Formula  Space group  Functional  Remark  E_mix (ref. Sn2Bi2Te5 and Sn2Bi2S5, both Cm) [meV atom⁻¹]
Sn2Bi2Te4S  Cm, no. 8  DFT (LDA)  doubtful: the cell and its end members may not have kept one structure  26.76